Q: What does GGA-PBEsol give for Co replacing Zn (Co_Zn) in ilmenite-type zinc tin trioxide (space group R-3, rhombohedral) (1 in 8)?
A: The total magnetic moment per cell is 3.074 μ_B and the maximum local spin moment is 2.559 μ_B.

Q: What does r²SCAN give for Zr replacing Y (Zr_Y) (site 1 of 2) in yttrium scandium nitride Y₃Sc₄N₇ (space group R-3m, rhombohedral) (1 in 9)?
A: The length of lattice vector a is 3.295 Å, the length of lattice vector c is 56.41 Å, the mean dopant–neighbour distance over the 6 closest atoms is 2.274 Å and the volume change per atom is -1.097 %.

Q: What does GGA-PBEsol give for MgZr3 (space group Pmmn)?
A: The cell volume per atom is 22 Å³/atom.

Task: estimate the GGA-PBEsol result for magnesium metagermanate (space group Cm, monoclinic).
Answer: Voigt–Reuss–Hill shear modulus 57.36 GPa, E_VRH 149.2 GPa, highest zone-center phonon frequency of the computed cell 778.6 cm^-1, Poisson's ratio (Voigt–Reuss–Hill average) 0.300, speed of sound (longitudinal, polycrystalline) 6.721 km/s and transverse sound velocity v_t of the polycrystalline aggregate 3.591 km/s
As measured, MgGeO3 (ilmenite structure, R-3) has a longitudinal speed of sound of 7.97 km/s (polycrystal) and a transverse speed of sound of 4.21 km/s (polycrystal).

Task: estimate the HISS result for a neutral Au vacancy defect (Vac_Au) in AuAl intermetallic (space group P4/nmm, tetragonal) (32-atom cell).
Answer: average DOS within approximately ±0.4 eV of the Fermi level 0.217 states/eV per atom

Task: estimate the BLYP result for a film, in (100) orientation, of Fe₂Pd₃Ni intermetallic (about 12 Å thick ({112} on the underlying tetragonal axes), with Co for the outermost Fe).
Answer: electron work function 3.9 eV

Q: What does HSE give for the BaO₆Cl₂(010) surface (space group Fdd2, orthorhombic) (10.0 Å film)?
A: The mean distance to the closest neighbouring atom is 1.615 Å, the height difference between the highest and lowest nuclei in the film is 9.645 Å and the minimum atomic pair distance r_min is 1.457 Å.

Q: What does HISS give for O replacing F (O_F) (next to 1 Co and 2 Mg) in magnesium cobalt fluoride MgCoF₄ (space group Cmmm, orthorhombic) (under +1% of biaxial strain in the (001) plane ({001} on the underlying tetragonal axes), 12.5% O)?
A: The calculated ε(lowest unoccupied) − ε(highest occupied) is 3.820 eV and the total magnetic moment per cell is 7 μ_B.

Q: What does r2SCAN+rVV10 give for As substituting for P in BaFe2P2O8 (space group R-3) (1 in 8)?
A: The total magnetic moment per cell is 32 μ_B and the maximum local spin moment is 3.619 μ_B.

Q: What does WC give for a film, in (010) orientation, of ScZrZn₃ intermetallic (about 13 Å thick (on the ordered crystal's own axes))?
A: The average DOS within approximately ±0.2 eV of the Fermi level is 0.894 states/eV per atom.

Task: estimate the vdW-DF result for Rh₇Co intermetallic (space group Fm-3m, cubic) (remark: not the ground state).
Answer: average DOS within approximately ±0.4 eV of the Fermi level 1.409 states/eV per atom, spin polarization around the Fermi energy -1.42 % and maximum local spin moment 1.897 μ_B

Q: What does r²SCAN give for SrPtAuIn intermetallic (space group R3m, rhombohedral)?
A: The length of lattice vector a is 4.677 Å and the length of lattice vector c is 15.62 Å.

Task: estimate the r²SCAN result for the (10-10) surface of LuPtSn (space group P-62m) (12.8 Å film).
Answer: average DOS within approximately ±0.2 eV of the Fermi level 0.490 states/eV per atom

Task: estimate the r2SCAN+SOC result for the vanadium selenide VSe₅ (space group Cmcm, orthorhombic).
Answer: net magnetization 0.2 μB per atom

Task: estimate the r²SCAN result for a neutral Ga vacancy (site 2 of 2) in Ga2Al5Sb7 (space group R3m) (42-atom cell, from the pure elements) (remark: doubtful).
Answer: formation energy 2.7 eV

Task: estimate the HSE result for a (110)-oriented surface of Ag₃Cu intermetallic (space group P4/mmm, tetragonal) (6.0 Å film).
Answer: electron work function 4.1 eV

Q: What does r²SCAN give for Ag₄CuIn intermetallic (space group P3m1, trigonal)?
A: The formation energy per atom is 0.1 eV per atom.

Task: estimate the PET-MAD-S 1.6 (machine-learned potential) result for CaPt2GaSi (space group P4/nmm).
Answer: elastic stiffness constant C44 38.10 GPa, Poisson's ratio (Voigt–Reuss–Hill average) 0.416, speed of sound (longitudinal, polycrystalline) 3.686 km/s, transverse sound velocity v_t of the polycrystalline aggregate 1.399 km/s and elastic Debye temperature θ_D 179.7 K

Q: What does HISS give for Ag substituting for Si (site 1 of 2) in keatite (SiO2) (space group P43212) (1 in 12)?
A: The calculated widest band gap in the vicinity of the Fermi level is 4.196 eV, the calculated ε(lowest unoccupied) − ε(highest occupied) is 2.214 eV, the total magnetic moment per cell is 1 μ_B and the maximum local spin moment is 0.383 μ_B.
As measured, undoped SiO2 (quartz, P3121) has a band gap of 9.0 eV (approximate).

Task: estimate the vdW-DF-C09 result for a (10-10)-oriented surface of Hf₃Co₂Au₃ intermetallic (space group P-62m, hexagonal) (6.0 Å film).
Answer: average DOS within approximately ±0.2 eV of the Fermi level 0.674 states/eV per atom

Task: estimate the HSE result for Bi substituting for Sb (next to 2 Y and 4 Zr) in Y2ZrSb3 (space group I4/mmm) (1 in 15).
Answer: average DOS within approximately ±0.4 eV of the Fermi level 0.297 states/eV per atom

Q: What does HSE give for the copper iron sulfide CuFe₂S₃ (space group Pnma, orthorhombic) (remark: doubtful: it relaxed to a cell whose proportions differ from the given one's by over 8%)?
A: The average DOS within approximately ±0.4 eV of the Fermi level is 0.274 states/eV per atom.

Task: estimate the LDA result for Ir₄P₅N₃ (space group P1, triclinic).
Answer: alloy formation enthalpy from the P21/c parent compounds IrN₂ and IrP₂ 147.1 meV/atom

Q: What does r2SCAN+SOC give for HfTa₃C₂As₂ (space group P3m1, trigonal)?
A: The average DOS within approximately ±0.4 eV of the Fermi level is 0.255 states/eV per atom.

Q: What does r²SCAN give for a (010)-oriented surface of W₂Mo₁₃ intermetallic (space group P-1, triclinic) (12.8 Å film) (remark: doubtful: a label or description may not fit the structure that was computed)?
A: The specific surface energy is 3.2 J m-2.

Q: What does GGA-PBEsol give for F substituting for N (next to 2 Hf, 3 Nb and 1 Zr) in HfZrNb2N4 (space group C2/m) (6.25% F)?
A: The average DOS within approximately ±0.4 eV of the Fermi level is 0.300 states/eV per atom.

Task: estimate the GGA-PBEsol result for a neutral Sb vacancy defect (Vac_Sb) (site 1 of 2) in gold tin antimonide AuSn₅Sb₄ (space group I4/mmm, tetragonal) (30-atom cell, from the pure elements) (remark: doubtful).
Answer: formation energy 0.9 eV

Task: estimate the HSE result for a neutral Cu vacancy in ScCuIn (space group P63/mmc) (36-atom cell, from the pure elements) (remark: doubtful: it includes the strain energy of another functional's geometry).
Answer: formation energy 1.2 eV

Q: What does LDA give for a neutral Y vacancy (next to 5 Al, 6 Y and 4 Zn) in Y3Zn2Al3 (space group Cmcm) (48-atom cell, from the pure elements) (remark: doubtful: it includes the strain energy of another functional's geometry)?
A: The formation energy is 3.0 eV.

Q: What does r2SCAN+SOC give for the CdInAsS(11-20) surface (space group R3m, rhombohedral) (12.7 Å film) (remark: doubtful: it includes the strain energy of another functional's geometry)?
A: The specific surface energy is 0.5 J m-2.

Task: estimate the GGA-PBEsol result for a neutral Sc vacancy in Sc3CuZn3Si2 (space group P31m) (27-atom cell, from the pure elements).
Answer: formation energy 3.6 eV

Task: estimate the HISS result for a sheet of Hf4ZrS4Se6 (space group Cm) (1 layer).
Answer: electron affinity 4.9 eV